{"compound": "Si0.5Ge0.5(100)-(2×1), with one H on each dimer atom", "system": "Si atom (in Cl5Si2; bonded to 2 Cl and Si, and to Si of the surface) of the adsorbed product of the step Si-H* + Si2Cl6 → Si-Si(SiCl3)Cl2* + HCl (SiCl3 = trichlorosilyl), coverage 0.82 per nm²", "method": "r2SCAN ΔSCF on r2SCAN+rVV10 geometries", "remark": "its lab check passed, but had no case like this; one random arrangement of the alloy; the product may have lower forms", "core-level Si 2p3/2 binding energy (from the vacuum level of the adsorbate-free surface, calibrated to one measured line) [eV]": 106.24, "core-level Si 2p3/2 binding-energy shift (relative to the substrate's own line) [eV]": 2.29, "initial-state part of the Si 2p3/2 shift (relative to the substrate's own line) [eV]": 1.50, "final-state (screening) part of the Si 2p3/2 shift (relative to the substrate's own line) [eV]": 0.79}
{"compound": "clean NiSi(010) (Pnma setting, b the shortest axis)", "system": "Si atom (bonded to 4 I, and to Si of the surface) of intact adsorbed SiI4, adsorbed at an areal density of 0.89/nm²", "method": "r2SCAN ΔSCF on r2SCAN+rVV10 geometries", "remark": "its lab check passed, but had no case like this; the thin slab distorts; the surface is metastable, as it has a lower form; partly dissociated, with a bond stretched by over 18%; at best metastable, as a reacted form is lower", "core-level Si 2p3/2 binding energy (from the Fermi level, calibrated to one measured line) [eV]": 100.77, "core-level Si 2p3/2 binding-energy shift (relative to the substrate's own line) [eV]": 1.21, "initial-state part of the Si 2p3/2 shift (relative to the substrate's own line) [eV]": 1.58, "final-state (screening) part of the Si 2p3/2 shift (relative to the substrate's own line) [eV]": -0.37}
{"compound": "clean β-Si3N4(10-10) surface", "system": "surface Si atom (bonded to 3 N, and to F of the adsorbate; 0.4 Å above the adsorbate-free surface's top heavy atom; one of 2 alike) beside reacted WF6 (split into F4W (on N) and 2 × F (on Si)), adsorbed at an areal density of 0.76/nm²", "method": "r2SCAN ΔSCF on r2SCAN+rVV10 geometries", "remark": "its lab check passed, but had no case like this; other products may be lower", "core-level Si 2p3/2 binding energy (from the vacuum level of the adsorbate-free surface, calibrated to one measured line) [eV]": 108.44, "core-level Si 2p3/2 binding-energy shift (relative to the substrate's own line) [eV]": 1.05, "initial-state part of the Si 2p3/2 shift (relative to the substrate's own line) [eV]": 0.66, "final-state (screening) part of the Si 2p3/2 shift (relative to the substrate's own line) [eV]": 0.39}
{"compound": "hydroxylated α-cristobalite SiO2(101) (single silanols, 4.9 OH/nm²)", "system": "Si atom (in H3O2Si; bonded to 2 H and O, and to O of the surface) of the adsorbed product of the step O-SiH3* + H2O2 → O-SiH2(OOH)* + H2 (earlier: SiH3(NiPr2) binds at O-H and loses NiPr2 as HNiPr2), adsorbed at an areal density of 0.61/nm²", "method": "r2SCAN ΔSCF on r2SCAN+rVV10 geometries", "remark": "its lab check passed, but had no case like this; the product may have lower forms", "core-level Si 2p3/2 binding energy (from the vacuum level of the adsorbate-free surface, calibrated to one measured line) [eV]": 107.80, "core-level Si 2p3/2 binding-energy shift (relative to the substrate's own line) [eV]": -0.84, "initial-state part of the Si 2p3/2 shift (relative to the substrate's own line) [eV]": -0.93, "final-state (screening) part of the Si 2p3/2 shift (relative to the substrate's own line) [eV]": 0.09}
{"compound": "hydroxylated m-HfO2(001) at a bridging OH coverage of 7.6 nm⁻²", "system": "Si atom (in Cl5Si2; bonded to 3 Cl and Si) of the adsorbed product of the step O-H* + Si2Cl6 → O-Si(SiCl3)Cl2* + HCl (SiCl3 = trichlorosilyl), adsorbed at an areal density of 0.95/nm²", "method": "HSE06 ΔSCF on r2SCAN+rVV10 geometries", "remark": "its lab check passed, but had no case like this; the product may have lower forms", "core-level Si 2p3/2 binding energy (from the vacuum level of the adsorbate-free surface, calibrated to one measured line) [eV]": 107.23}